Computed values

monoclinic wolframite NbScO<sub>4</sub>, Re substituting for Nb, 1 in every 4 substituted by HISS → computed energy gap between occupied and unoccupied states 2.629 eV, total spin magnetic moment of the cell 2 μ_B, highest spin magnetic moment among all atomic sites 1.099 μ_B
W<sub>3</sub>Se<sub>2</sub>Te<sub>4</sub> (#187), Br substituting for Se, 1 in every 8 substituted by HSEsol → computed energy gap between occupied and unoccupied states 0.000 eV
YBiO2I2 (P4mm), neutral Bi interstitial, 24-atom cell by HSE06+D3(BJ) → computed energy gap between occupied and unoccupied states 0.000 eV
Ge<sub>11</sub>C (#5), Al substituting for Ge (site 6 of 6), 1 in every 22 substituted by N12 → computed energy gap between occupied and unoccupied states 0.000 eV
gamma-Ge<sub>3</sub>N<sub>4</sub>, Cl substituting for N, 6.25% Cl-doped by LC-ωPBE → computed energy gap between occupied and unoccupied states 5.794 eV
GaAgSSe (#24), Sb substituting for Se, 10% Sb-doped by r2SCANh → computed energy gap between occupied and unoccupied states 0.848 eV, total spin magnetic moment of the cell 1 μ_B, highest spin magnetic moment among all atomic sites 0.265 μ_B
ordered Si<sub>0.5</sub>Ge<sub>0.5</sub> (#187), As substituting for Ge (site 1 of 3), 1 in every 24 substituted by optB88-vdW (remark: doubtful: the moment doesn't fit the electron count, so bands are partly filled on this k-mesh) → computed energy gap between occupied and unoccupied states 0.000 eV
Ga<sub>2</sub>B<sub>5</sub>N<sub>6</sub>As (#8), neutral B vacancy defect (site 3 of 5), calculated in a cell of 42 atoms by HSE06 → computed energy gap between occupied and unoccupied states 0.000 eV